First-principles data

BeZn4S3Se2 (R3m, no. 160)
functional: MACE-MPA-0 (machine-learned potential)
bulk elastic modulus: 66 GPa

NbWSiC3 (P3m1, no. 156)
functional: hybrid DFT (HSE06)
remark: without LO-TO splitting
maximum zone-center phonon frequency (no LO-TO splitting): 764 1/cm